Computed values

(100)-oriented LaAg$_8$Al$_4$ surface in I4/mmm, No. 139, outermost layer Ag, subsurface Ag and 4 Al
functional: r2SCAN
E$_{vac}$ − E$_F$: 4.48 eV

(111)-oriented half-Heusler DyNiBi surface, outermost layer Dy, subsurface Ni
functional: r2SCAN
E$_{vac}$ − E$_F$: 3.11 eV

(001)-oriented Y$_2$NbRu$_2$ surface in Immm, No. 71, outermost layer Y, subsurface NbRu$_2$
functional: r2SCAN
E$_{vac}$ − E$_F$: 2.30 eV

(111)-oriented Heusler Ru$_2$MnSn surface, outermost layer a half layer of Mn, subsurface Ru
functional: r2SCAN
E$_{vac}$ − E$_F$: 3.94 eV

(0001)-oriented NdAgPb surface in P6$_3$mc, No. 186, outermost layer Ag, subsurface Pb
functional: r2SCAN
E$_{vac}$ − E$_F$: 4.74 eV

(210)-oriented Sc$_2$MnRh$_5$B$_2$ surface in P4/mbm, No. 127, outermost layer ScRh$_2$ (out of Sc$_2$MnRh$_3$), subsurface Sc
functional: r2SCAN
E$_{vac}$ − E$_F$: 4.16 eV

(110)-oriented C15 YIr$_2$ surface in Fd$\bar{3}$m, No. 227, outermost layer a half layer of Ir, subsurface YIr
functional: r2SCAN
E$_{vac}$ − E$_F$: 4.16 eV

(100)-oriented Pd$_2$ZrGa surface in Fm$\bar{3}$m, No. 225, outermost layer 2 Pd, subsurface ZrGa
functional: r2SCAN
E$_{vac}$ − E$_F$: 4.53 eV

(100)-oriented L12 ScPd$_3$ surface in Pm$\bar{3}$m, No. 221, outermost layer 2 Pd, subsurface ScPd
functional: r2SCAN
E$_{vac}$ − E$_F$: 4.77 eV

HoCu₄Ag(111) in F4̄3m, No. 216, terminated by 3 Cu, with Ag beneath
functional: r2SCAN
E$_{vac}$ − E$_F$: 4.23 eV

LaNiSb2 in P4/nmm, (101) surface, ending in Sb over NiSb
functional: r2SCAN
E$_{vac}$ − E$_F$: 4.35 eV

(110)-oriented Au$_2$HfAl surface in Fm$\bar{3}$m, No. 225, outermost layer Au$_2$HfAl, subsurface Au$_2$HfAl
functional: r2SCAN
E$_{vac}$ − E$_F$: 4.65 eV